Computed values

When Ti5Nb5Sb6 (space group Amm2) is calculated with r2SCAN meta-GGA, the mean net atomic charge of Ti from Bader analysis is 1.03 e, the mean net atomic charge of Nb from Bader analysis is 0.59 e and the mean net atomic charge of Sb from Bader analysis is -1.35 e.